First-principles data

Compound  System  Theory  Remark  Result
excess W atom in non-crystalline SiO2  charge state q = 0, arithmetic mean over cells  DD-PBE0 on r2SCAN geometries  not checked against measurements; a learned potential made the glass; an electronic state is unsure; a lower path may be missing  migration barrier over 10 Å from the lowest-energy site 3.07 eV
In-Ga-Zn oxide (amorphous, 3:1:1 metal atomic ratio)  In atom (bonded to 6 O; to 5 O without the defect; 3.83 Å from the defect) at interstitial H (charge -1; as H on metal; nearest metals Zn at 1.6 Å, In at 1.9 Å, In at 3.0 Å, In at 3.4 Å and In at 3.5 Å)  r²SCAN  such values missed their lab check, which had only other elements; a learned potential made the glass; usually not the lowest form at this charge  C_Q (e²qQ/h) of ¹¹⁵In -174 MHz; electric-field-gradient (EFG) asymmetry η 0.57
baddeleyite-type HfO2  scandium substitutional on hafnium complexed with hydrogen in an interstitial position, charge -1, spin 1/2, about C1 symmetry, nucleus: Hf with 7 O at 2.04 to 2.26 Å, 5.79 Å from the atom with the most spin  r2SCAN on HSE06 geometries  this charge is never the stable one  Voronoi spin population of the atom 0.013 electrons
monoclinic Ga2O3  nitrogen in an interstitial position, neutral charge state with 1 unpaired electron  r2SCAN + T-matrix  not checked against measurements; leaves out scattering by the defect's spin or reorientation  first (lowest) phonon-scattering resonance frequency, from phase shifts, whether sharp or broad 3.9 THz